{"compound": "regular Ga-O bond near the a-Al2O3/a-In3GaZn2O8 interface", "system": "0.4 Å into the amorphous Al2O3 from interface 1, total charge 0, reaction: Ga-O + HF → Ga-F + H-O", "method": "r2SCAN", "remark": "one path at one site in one model; the end is hardly a minimum; not checked against measurements", "Ea,rev [eV]": 0.03, "reaction energy [eV]": 0.20}
{"compound": "Al2O3 on SiO2 (both amorphous)", "system": "Al atom (bonded to 4 O at 1.75 to 1.85 Å; 3.6 Å from the defect's centre; 1.5 Å into the amorphous Al2O3 from the interface) at interstitial H (charge +1; 4.0 Å into the amorphous Al2O3 from the interface) in a stack", "method": "r²SCAN ΔSCF on HSE06 geometries", "remark": "atoms' shifts narrowly missed their lab check; one small model of the interface; the frozen core made Al's shifts 12% off in test molecules", "ΔBE(Al 2p) vs. the interior mean of defect-free amorphous Al2O3 [eV]": 1.14}
{"compound": "gas-phase reaction SiH3(NMe2) → SiH(NMe2) + H2", "method": "PBE0-D3(BJ)", "remark": "the same calculation in ωB97M-V missed its lab check", "one-step activation enthalpy at 298 K [kJ/mol]": 241.6, "one-step activation entropy at 298 K and 1 bar [J/(mol K)]": 5}
{"compound": "bare Pt(111)", "system": "one impact of a neutral 6.8 eV Xe atom, incident at 30° from the normal, on a line that passes 0.68 Å from Pt at the top and 1.95 Å from Pt at the top, slab at 0 K, depths below the host's highest atom, negative above it", "method": "r²SCAN molecular dynamics", "remark": "one trajectory, not a mean", "instantaneous projectile kinetic energy (t = 132.2 fs) [eV]": 1.81, "instantaneous projectile kinetic energy (t = 168.2 fs) [eV]": 2.20, "instantaneous projectile kinetic energy (t = 204.2 fs) [eV]": 2.30, "instantaneous projectile kinetic energy (t = 240.2 fs) [eV]": 2.28, "instantaneous projectile kinetic energy (t = 276.2 fs) [eV]": 2.24, "instantaneous projectile kinetic energy (t = 312.2 fs) [eV]": 2.21}
{"compound": "amorphous InGaZnO4", "system": "Zn atom (bonded to 4 O; to 3 O without the defect; 3.08 Å from the defect) at an O vacancy holding one H (charge -1; as H on metal; the missing O was bonded to 2 Ga and 1 Zn; nearest metals Ga at 1.9 Å, Zn at 2.1 Å, Ga at 2.7 Å, Ga at 3.1 Å and Zn at 3.4 Å)", "method": "LAK on r²SCAN geometries", "remark": "such values missed their lab check; a learned potential made the glass; it may ionize in a larger cell; metals trap two of the electrons, and in HSE06 such forms are almost never as stable as charge +1", "C_Q(⁶⁷Zn) [MHz]": 43.6}
{"compound": "adsorbed N atoms on the Ni-terminated δ-Ni2Si(100) facet (b < a < c setting)", "system": "surface cell area 1.05 nm²", "method": "RPBE//rev-vdW-DF2", "remark": "not checked against measurements; the surface itself rearranges; at best metastable in rev-vdW-DF2; may be far too high, as forms that rebuild the surface were set aside", "E_f per adsorbate at 11.5 nm⁻² (average, referenced to N2(g)) [eV]": 1.16}
{"compound": "monoclinic (P21/c) ZrO2 with Ta on 3.12% of the cation sites and N on 1.56% of the anion sites", "system": "stress-free, one quasi-random Zr31TaO63N cell", "method": "r²SCAN+rVV10", "mean static relative permittivity at constant strain": 20.1, "smallest eigenvalue of the static εr tensor at zero strain change": 16.2, "middle principal static relative permittivity at fixed strain": 21.4, "highest principal static relative permittivity at constant strain": 22.7}
{"compound": "free-standing (110) slab of tetragonal (P42/nmc) HfO2 with 6 cation layers", "system": "top and bottom surfaces each with 1 HF added per 26 Å², Miller indices of the 3.6 × 3.6 × 5.2 Å cell", "method": "r²SCAN+rVV10", "remark": "not checked against measurements; it may have no barrier to the lower form; sensitive to the arrangement of H; only metastable; the k-mesh can miss a band edge", "two-surface average ionization energy (IE) [eV]": 7.75, "electron affinity averaged over both surfaces [eV]": 3.12, "calculated VBM–CBM gap (counting any surface states) [eV]": 4.6}
{"compound": "NF3 on the (0001) face of hydroxylated hexagonal La2O3 with 10.0 OH/nm²", "system": "coverage 0.83 per nm², reacted: split into NF2 (unbound) and F (on La), 1 F-N bond opened", "method": "RPBE-D3//r²SCAN+rVV10", "remark": "not checked against measurements; one of several forms of this termination; the surface is metastable, as it has a lower form; other products may be lower", "reactive adsorption energy relative to the gas-phase molecule (negative = exothermic) [eV]": -0.48}
{"compound": "RhO(CH2CHCH2) adsorbed on the Rh(111) surface", "method": "optB88-vdW//rev-vdW-DF2", "remark": "the same calculation in rev-vdW-DF2 missed its lab check", "formation energy relative to Rh(s), CH4(g), H2O(g) and H2(g) [eV]": 3.19}
{"compound": "wurtzite CdSe", "system": "Zn in an interstitial position, dopant-favourable growth limit, μ_Zn − μ_Zn(elemental) = -0.2 eV", "method": "r²SCAN+rVV10 with HSE06 band edges", "remark": "a lower state may be missing; not checked against measurements", "defect formation energy at the valence band maximum (q = 0) [eV]": 2.00}
{"compound": "one Ar atom on free-standing monolayer h-BN with a four-atom hole (one N and its three neighbours) whose 6 rim atoms are replaced by O", "method": "rev-vdW-DF2 on r²SCAN+rVV10 geometries", "remark": "r2SCAN+rVV10 missed its lab check on the few such cases measured; partly strain, at r2SCAN+rVV10's lattice constant", "permeation TS energy (gas-phase reference) [eV]": 1.36, "through-plane migration barrier (physisorbed state → TS) [eV]": 1.48}
{"compound": "gas-phase reaction Si(CH2SiMe3)(NMe2)3 → Si(NMe2)3 + CH2SiMe3", "method": "PBE0-D3(BJ)", "interatomic distance from silicon to the carbon atom of the leaving ligand in the reactant [Å]": 1.867, "total bond order to the leaving ligand (Wiberg-Mayer analysis)": 0.83, "inverse compliance constant of the breaking bond [N/m]": 276, "total Bader charge of the departing ligand in the reactant complex [e]": -0.71, "ΔE_elec for dissociation into unrelaxed fragments [kJ/mol]": 443}
{"compound": "gas-phase reaction Co(iPr-amd)2 → Co(iPr-amd) + iPr-amd", "system": "iPr-amd: N,N'-diisopropylacetamidinate", "method": "RPBE//PBE0-D3(BJ)", "remark": "not checked against measurements", "reaction enthalpy ΔrH at T = 298 K [kJ/mol]": 310.4}
{"compound": "the reaction CH3N* → CH2N* + H* on W(110)", "method": "rev-vdW-DF2", "remark": "this method missed its lab check", "forward barrier Ea,fwd, referenced to the adsorbed reactant [eV]": 0.52}
{"compound": "an isolated pair of neutral Al atoms", "system": "lowest electronic state found, classical scattering by the repulsive part of the potential, by centre-of-mass energy", "method": "scalar-relativistic MP2", "remark": "not checked against measurements", "transport cross section at 100 eV [Å²]": 2.58, "transport cross section at 300 eV [Å²]": 1.39, "transport cross section at 1000 eV [Å²]": 0.608, "transport cross section at 3000 eV [Å²]": 0.239}
{"compound": "Al(CH3)3 adsorbed on the bare GaP(110) surface", "system": "molecular adsorbate, areal density 0.80 nm⁻²", "method": "HSE06-D3//r²SCAN+rVV10", "remark": "the same calculation in r2SCAN+rVV10 missed its lab check", "E_ads (vs. ½ Al2Me6) [eV]": -1.07}
{"compound": "Mo(C6H6)2 adsorbed on Si(100)-(2×1), with one Cl on each dimer atom", "system": "coverage 0.85 per nm², intact", "method": "r²SCAN+rVV10", "remark": "the gap nearly closes, so it's sensitive to the cell and method", "surface distortion energy [eV]": 0.04, "ΔE_def of the adsorbate [eV]": 0.00, "interaction energy between the distorted adsorbate and distorted surface [eV]": -0.95, "nonlocal correlation contribution to the adsorption energy (dispersion) [eV]": -0.43}
{"compound": "dicobalt hexacarbonyl tert-butylacetylene adsorbed on α-quartz SiO2(0001) with 9.7 geminal silanols per nm²", "system": "molecular adsorbate, areal density 0.70 nm⁻²", "method": "RPBE-D3//r²SCAN+rVV10", "remark": "the same calculation in r2SCAN+rVV10 missed its lab check", "energy of adsorption, negative when adsorption is favorable [eV]": -0.67}
{"compound": "gas-phase dissociative electron attachment e⁻ + ZnCl(dmae) → Zn(dmae) + Cl⁻", "system": "dmae: 2-dimethylaminoethoxo", "method": "ωB97M-V//ωB97X-D3(BJ)", "remark": "not checked against measurements", "thermodynamic threshold (T = 0 K) [eV]": 1.15}
{"compound": "the reaction Ru(cod)(CO)3* + O* → Ru(cod)(CO)2* + CO2* on Ru(0001)", "system": "cod: 1,5-cyclooctadiene", "method": "harmonic transition-state theory on rev-vdW-DF2", "remark": "this method missed its lab check on barriers; only an estimate, as no saddle converged", "log10 of the site-normalized backward rate constant in s⁻¹ at unit coverages, 300 °C": 4.9}
{"compound": "ZrO2(-111) (monoclinic, fluorinated surface, 18.0 F/nm²)", "system": "ligand transfer F* + Sn(acac)2 → acac* + SnF(acac), which hands acac to a top Zr atom (originally bonded to 5 F and 3 O), 1.33 nm² surface cell", "method": "r²SCAN+rVV10", "remark": "the saddle covers only part of the step; the starting site has a lower form; the surface is metastable, as it has a lower form", "zero-point energy correction to the activation barrier, relative to the adsorbed state [eV]": -0.01, "difference in zero-point vibrational energy between the transition state and the separated reactants [eV]": -0.01}
{"compound": "one oxygen atom introduced into the amorphous TiSi structure", "system": "in one cell, at the highest saddle of the easiest endless path, with nearby atoms Si 1.71, Ti 1.95, Ti 2.25, Ti 2.26, Ti 2.47 Å away, without zero-point energy", "method": "PBEsol on rescaled r²SCAN geometries", "remark": "not checked against measurements; for H in metallic glasses such barriers are mostly above the measured ones; a learned potential made the glass", "activation energy for permeation per atom relative to triplet O2 gas [eV]": -1.95, "diffusion barrier [eV]": 1.97}
{"compound": "second transition state in the aqueous cleavage of the Si-O bond of Si(OH)3-OGa(OH)2(H2O) (a cluster model of a silicate of Ga) by F⁻", "system": "3 further explicit waters, etchant at 1 mol/L, associative path; at this point: Si-O breaks", "method": "B3LYP-D4/C-PCM", "Si–O distance to the leaving group [Å]": 2.279, "magnitude of the imaginary frequency ν‡ [cm^-1]": 136}
{"compound": "amorphous Al2O3 with a surface F density of 7.2 nm⁻²", "system": "MoOCl4 adsorbed, 1.11 nm² supercell", "method": "optB88-vdW//r²SCAN+rVV10", "remark": "not checked against measurements; includes a rearrangement of the surface; one patch of a glass that a learned potential made; the slab has a lower form", "ΔE_ads for the molecularly adsorbed state (negative = stable) [eV]": -1.29}
{"compound": "4H-SiC", "system": "Si vacancy complexed with F in an interstitial position, 4H polytype, charge 0, spin 3/2, on the hexagonal site of Si, about Cs symmetry, nucleus: C with 4 Si at 1.87 to 1.89 Å, 2.87 Å from the atom with the most spin, mean of 3 alike", "method": "DD-PBE0 on HSE06 geometries", "remark": "a state with opposed spins is lower; not HSE06's ground state", "A_iso(¹³C) [MHz]": 6.04, "¹³C anisotropic hyperfine parameter b (A∥ = a + 2b) [MHz]": 1.37, "net spin within the atom's Voronoi cell [electrons]": 0.037}
{"compound": "gas-phase dissociative ionization e⁻ + TaEtCl → TaCl + C2H5⁺ + 2 e⁻", "method": "r²SCAN-D4//ωB97X-D3(BJ)", "remark": "not checked against measurements; a ground state's spin is unsure", "thermodynamic threshold (T = 0 K) [eV]": 11.62}
{"compound": "bare Mo(110) versus amorphous Si3N4 with 4.3 NH2 and 4.3 NH per nm²", "system": "initial uptake of Mo(CO)6 after the inhibitor acetylacetone (enol) (100 Pa; a full layer wherever it stays), precursor at 10 Pa", "method": "transition-state theory on rev-vdW-DF2//r²SCAN+rVV10 (no better than guessing on published processes)", "remark": "this method missed its lab check on sticking probabilities; first steps on ideal surfaces, not a film's selectivity; one patch of a glass that a learned potential made; the limits are for a further step that takes 1 s or no time; the slab has a lower form; this approach missed its lab check on selectivity; uptake on Mo(110) is rough", "minimum log10 ratio of the uptake rate on Mo(110) to that on Si3N4 at 150 °C": -13.9, "minimum log10 ratio of the uptake rate on Mo(110) to that on Si3N4 at 250 °C": -13.8, "minimum log10 ratio of the uptake rate on Mo(110) to that on Si3N4 at 350 °C": -12.1, "upper bound of log_10(r_Mo(110)/r_Si3N4), r = uptake rate, at 150 °C": -6.1, "upper bound of log_10(r_Mo(110)/r_Si3N4), r = uptake rate, at 250 °C": -5.5, "upper bound of log_10(r_Mo(110)/r_Si3N4), r = uptake rate, at 350 °C": -5.2}
{"compound": "gas-phase dissociative ionization e⁻ + Hf(NH2)3(NMe2) → Hf(NH2)3⁺ + NMe2 + 2 e⁻", "method": "ωB97M-V//ωB97X-D3(BJ)", "remark": "not checked against measurements", "thermodynamic threshold (T = 0 K) [eV]": 9.83}
{"compound": "gas-phase dissociation Ta(NtBu)H2 → TaH2 + NtBu", "method": "CCSD(T)//ωB97X-D3(BJ)", "remark": "not checked against measurements; a ground state's spin is unsure", "bond dissociation energy (BDE) at 0 K [eV]": 6.59}
{"compound": "wurtzite AlN", "space_group": "P6_3mc", "system": "Ca replacing Al complexed with an Al vacancy, ground-state configuration along the migration path", "method": "HSE06", "remark": "the pair may not be bound; not checked against measurements", "algebraically smallest eigenvalue of Pij, the elastic dipole tensor, in the -4 charge state with EF at the valence-band edge (positive if the crystal expands) [eV]": -6.3, "middle eigenvalue of the elastic dipole tensor, charge state -4, EF at the valence band maximum (positive for lattice expansion) [eV]": 44.6, "maximum principal elastic dipole, charge -4, EF − E_VBM = 0 (positive for expansion) [eV]": 45.2}
{"compound": "zinc-blende GaAs", "system": "B in an interstitial position, defect charge of +1", "method": "HSE06", "remark": "from a small supercell, whose images affect the defect strongly", "distance between B and its nearest Ga neighbour [Å]": 1.96, "B–Ga stretching force constant for the nearest Ga atom [eV/Å²]": 14.8, "boron–arsenic distance for the 3 closest arsenic neighbors [Å]": 2.13, "spring constant along the B–As axis for each of the 3 nearest As atoms [eV/Å²]": 6.1}